FeCl2·2H2O (C2/m), (001) surface, ending in Cl over 2 H
functional: r2SCAN+U+rVV10
isotropic surface stress f (tensile positive): 0.2 N/m

Magnéli phase V5O9(10-1) slab (No. 2), top layer O, then O, O and 2 V
functional: DFT (r2SCAN)
isotropic surface stress f (tensile positive): 0.1 N/m

BiSb2Te4 (R-3m), (01-12) surface, ending in Te over Te and Sb
functional: r2SCAN+rVV10
isotropic surface stress f (tensile positive): 0.3 N/m

YbMg2Sb2(11-21) slab (No. 164), top layer Mg, then Sb
functional: r2SCAN+rVV10
isotropic surface stress f (tensile positive): 1.0 N/m

CuBe2GaSe4 (I-42m), (101) surface, ending in half a plane of Cu over Se
functional: DFT (r2SCAN)
isotropic surface stress f (tensile positive): -0.1 N/m

Sr2MgRhO6(101) slab (No. 87), top layer a half-occupied layer of Mg, then O
functional: DFT (r2SCAN)
isotropic surface stress f (tensile positive): -0.7 N/m

Sr2Ca(BO3)2(20-1) slab (No. 12), top layer O, then B
functional: DFT (r2SCAN)
isotropic surface stress f (tensile positive): 1.4 N/m

Pd5HgSe (P4/mmm), (001) surface, ending in half a plane of Se over 2 Pd
functional: DFT (r2SCAN)
isotropic surface stress f (tensile positive): 1.6 N/m

CoSb2O6 (P42/mnm), (001) surface, ending in half a plane of CoO2 over SbO2
functional: r2SCAN+U
isotropic surface stress f (tensile positive): -0.7 N/m

AgMnS2(001) slab (No. 12), top layer a half-occupied layer of Ag, then S
functional: DFT (r2SCAN)
isotropic surface stress f (tensile positive): 1.6 N/m

LaMnIrSi2(001) slab (No. 119), top layer a half-occupied layer of La, then Si
functional: DFT (r2SCAN)
isotropic surface stress f (tensile positive): 1.0 N/m

Ti2NbC2 (C2/c), (101) surface, ending in Ti2NbC2 over Ti2NbC2
functional: DFT (r2SCAN)
isotropic surface stress f (tensile positive): 1.8 N/m